First-principles data

protolytic elimination of CH4 from W(CH3)5F + HF to form W(CH3)4F2 in the gas phase by ωB97X-D3(BJ) → 298 K reaction entropy at 1 bar -7.7 J/(mol K), ΣZPE(products) − ΣZPE(reactants) 4.8 kJ/mol
formation of W(N(CH3)2)Cl5 and Al(N(CH3)2)2Cl from WCl6 and Al(N(CH3)2)3 via gas-phase ligand exchange by ωB97X-D3(BJ) → 298 K reaction entropy at 1 bar 33.4 J/(mol K), ΣZPE(products) − ΣZPE(reactants) 2.2 kJ/mol
gas-phase abstraction ScCp2Cl + H → ScCp2 + HCl by ωB97X-D3(BJ) → 298 K reaction entropy at 1 bar 42.6 J/(mol K), ΣZPE(products) − ΣZPE(reactants) 6.4 kJ/mol
the gas-phase protolysis IrCl3 + HN(CH3)2 → Ir(N(CH3)2)Cl2 + HCl by ωB97X-D3(BJ) → 298 K reaction entropy at 1 bar -38.0 J/(mol K), ΣZPE(products) − ΣZPE(reactants) -11.4 kJ/mol
protolytic elimination of HCl from WOCl4 + CH3SH to form WO(CH3S)Cl3 in the gas phase by ωB97X-D3(BJ) → 298 K reaction entropy at 1 bar -14.6 J/(mol K), ΣZPE(products) − ΣZPE(reactants) -3.8 kJ/mol
gas-phase ligand-exchange reaction SiF4 + TiCl4 → SiClF3 + TiCl3F by ωB97X-D3(BJ) → 298 K reaction entropy at 1 bar 24.7 J/(mol K), ΣZPE(products) − ΣZPE(reactants) -1.0 kJ/mol
protolytic elimination of HCl from WH2Cl4 + H2 to form WH3Cl3 in the gas phase by ωB97X-D3(BJ) → 298 K reaction entropy at 1 bar 21.6 J/(mol K), ΣZPE(products) − ΣZPE(reactants) 10.3 kJ/mol
gas-phase reaction MoCl5 + Si(OH)(NH2)3 → Mo(OSi(NH2)3)Cl4 + HCl, second reactant: a molecular model of a silanol on nitride; surface modeled: silicon nitride by ωB97X-D3(BJ) (remark: the new group bends back onto the metal, which a surface may not allow) → 298 K reaction entropy at 1 bar -55.2 J/(mol K), ΣZPE(products) − ΣZPE(reactants) -4.8 kJ/mol
the gas-phase protolysis TiH3I + H2 → TiH4 + HI by ωB97X-D3(BJ) → 298 K reaction entropy at 1 bar 7.6 J/(mol K), ΣZPE(products) − ΣZPE(reactants) -0.8 kJ/mol
gas-phase protolysis MoH2(EtCp)2 + N2H4 → MoH(NH2NH)(EtCp)2 + H2 by ωB97X-D3(BJ) → 298 K reaction entropy at 1 bar -56.7 J/(mol K), ΣZPE(products) − ΣZPE(reactants) -19.5 kJ/mol
abstraction reaction RuCl2(CO)3 + CH3 → RuCl(CO)3 + CH3Cl in the gas phase by ωB97X-D3(BJ) → 298 K reaction entropy at 1 bar 12.3 J/(mol K), ΣZPE(products) − ΣZPE(reactants) 15.1 kJ/mol
gas-phase reaction MoCl5 + cyclo[OSiH2OSiH2OSiH2OSiH2] → Mo(OSiH2OSiH2OSiH2OSiH2Cl)Cl4, second reactant: a molecular model of a siloxane ring of four Si; surface modeled: silica by ωB97X-D3(BJ) (remark: the new group bends back onto the metal, which a surface may not allow) → 298 K reaction entropy at 1 bar -202.8 J/(mol K), ΣZPE(products) − ΣZPE(reactants) 5.7 kJ/mol
WOF4(g) + (CH3)3CNH2(g) → WO((CH3)3CNH)F3(g) + HF(g) by ωB97X-D3(BJ) → 298 K reaction entropy at 1 bar -26.6 J/(mol K), ΣZPE(products) − ΣZPE(reactants) -8.4 kJ/mol
protolytic elimination of HBr from MoBr4 + H2O2 to form Mo(OOH)Br3 in the gas phase by ωB97X-D3(BJ) → 298 K reaction entropy at 1 bar -1.0 J/(mol K), ΣZPE(products) − ΣZPE(reactants) -9.1 kJ/mol
gas-phase ligand-exchange reaction InH2Cl + BH3 → InH3 + BH2Cl by ωB97X-D3(BJ) → 298 K reaction entropy at 1 bar -0.8 J/(mol K), ΣZPE(products) − ΣZPE(reactants) -3.1 kJ/mol
the gas-phase insertion SiH2I2 + SiF2 → SiH2ISiF2I by ωB97X-D3(BJ) → 298 K reaction entropy at 1 bar -158.7 J/(mol K), ΣZPE(products) − ΣZPE(reactants) 6.3 kJ/mol